crystal, space group, system, functional, remark, result
MoPt, Pmma, -, PBEsol+DMFT, -, computed energy gap 0.00 eV
Ni₇Ta, "I4/mmm, no. 139", -, PBEsol+SOC, -, computed energy gap 0.00 eV
SnTiS₂Se₂, "Cm, no. 8", -1.6% uniaxial strain along [010], rVV10, -, density of electronic states g(E) within roughly 0.2 eV on either side of the Fermi level 0.210 states/eV per atom; total energy per atom referenced to zero strain 1.796 meV atom⁻¹; σ_uniaxial (tensile > 0) -1.560 GPa
ordered AuAsSe₀.₅S₀.₅, "Pc, no. 7", -, r2SCAN+D3(BJ), -, unit cell dimension a 5.712 angstrom; cell parameter along the b axis 5.888 angstrom; unit-cell edge length c 8.052 angstrom; ρ 8.032 g/cm3; average nearest-neighbor distance ⟨d_NN⟩ 2.375 angstrom; conventional unit cell angle β 91.15 deg
Y2In2Ge2N, I4/mmm, -, PET-OMAD-S (machine-learned potential), -, lowest optical phonon frequency at Γ (imaginary shown as negative) 73.86 1/cm
Sn₂PbSrK₂O₇, "P3, no. 143", -, WC, -, conduction-band effective mass 0.85 m_0
PtRh₂In₆, "P-3m1, no. 164", on the lattice of Mg6Rh2Pt, r²SCAN, -, average nearest-neighbor distance ⟨d_NN⟩ 2.650 angstrom; mean first-shell distance at the In site 2.920 angstrom
Co₆NbV, "P-6m2, no. 187", -, GGA-PBEsol, -, enthalpy of formation -0.17 eV/atom
WS₂, -, "free-standing 2D crystal, -0.5% biaxial strain in its plane", r²SCAN, without LO-TO splitting, top zone-centre optical mode 440 1/cm
PtPdTm₂Sb₂, "P-4m2, no. 115", -, r²SCAN, -, spin polarization around the Fermi energy -81.77 %; highest spin magnetic moment among all atomic sites 1.737 μB
HfTiCo2Ge4, P4mm, -, HSE, -, density of electronic states g(E) within roughly 0.2 eV on either side of the Fermi level 0.294 states/eV per atom; isotropic shear modulus μ (Hill approximation) 92.51 GPa; Hill Young's modulus E_H 228.6 GPa; elastic stiffness c11 256.7 GPa; elastic stiffness c12 106.5 GPa; elastic stiffness c13 89.36 GPa
AlAuS₂, "P4₂/m, no. 84", -, r²SCAN, -, elastic stiffness c13 8.64 GPa; elastic stiffness c33 73.42 GPa; elastic stiffness c44 6.96 GPa; Poisson's ratio (Voigt–Reuss–Hill average) 0.235; aggregate compressional wave velocity V_P 2.239 km/s; v_t (polycrystal) 1.318 km/s